Computed values

Within r²SCAN, MgTiPt2 (P4/mmm) is found to have a shear modulus G of 85 GPa and a tensile modulus of 216 GPa.

LiHgVO4 (P-421m) was studied in r²SCAN+rVV10, where its E_form equals -2.0 eV per atom.

CsAlS2 (C2/c) was studied in r²SCAN+rVV10, where its computed Kane energy at the minimum direct band gap equals 0.00 eV.

Within optB86b-vdW, Sb4AsTe7 (P-3m1) is found to have an E_form of -0.1 eV per atom.

Within r²SCAN, SrCdBi2(116) surface (I4/mmm) is found to have a specific surface energy of 0.5 J/m².

Sc2SeS2 (Fddd) was studied in HSE06, where its volume per atom equals 22 A^3/atom.

K4Ta3NbO12 (R-3m) was studied in r²SCAN, where its magnetic moment per atom equals 0.0 μ_B/atom.

Within r²SCAN, intrinsic part, bands filled at 300 K, In3SbTe2 (Immm) is found to have an unconventional spin Hall conductivity (r²SCAN, spin polarisation along the spin flow) of 36 ħ/e S/cm and a r2SCAN SHC of 86 ħ/e S/cm.

Within LDA, PrSi (Pnma) is found to have a repulsive spin-fluctuation interaction strength μs of 0.22.

Within r²SCAN+rVV10, CaSb2 (C2/m) is found to have a magnetic moment per atom of 0.0 μ_B/atom.

SrCaTi2O6(101) surface (Cmcm) was studied in r²SCAN, where its specific surface energy equals 1.1 J/m².

AsTe (Fm-3m) was studied in r²SCAN, where its crystal density equals 6.55 g/cm^3, its E_hull (compound itself excluded from the hull) equals 152 meV/atom, its cohesive energy per atom equals 2.42 eV per atom and its density of states at the Fermi energy equals 0.48 per eV per atom.

Nb3AlC2 (P63/mmc) was studied in r²SCAN, where its phonon-limited resistivity at 300 K along the most conductive direction (r2SCAN, with any spin-orbit correction) equals 51.08 micro-ohm cm.

Cu2CdGeTeSe3 (Cm) was studied in HSE06, where its computed energy band gap equals 0.8 eV.

SrRhBi (Pnma) (start: r²SCAN) was studied in G0W0@r²SCAN, where its G0W0 quasiparticle lifetime of electrons 2 eV above the Fermi level equals 8.6 fs, its G0W0 electron inelastic mean free path at 2 eV equals 2.7 nm, its τh at 2 eV (G₀W₀) equals 2.4 fs, its inelastic mean free path (IMFP) of 2 eV holes from G₀W₀ equals 0.2 nm and its G0W0 electron inelastic mean free path at 5 eV equals 0.6 nm.

Sc4GeTe3 (R-3m) was studied in r²SCAN+rVV10, where its incompressibility equals 71 GPa.